HNMe2 adsorbed on Si(111), with one H on each top Si atom (non-dissociative adsorption, θ = 0.87 nm⁻²) was studied in CCSD(T)-corrected RPA+rSE//r2SCAN+rVV10 (remark: not checked against measurements), where its adsorption energy (negative if bound) equals -0.27 eV.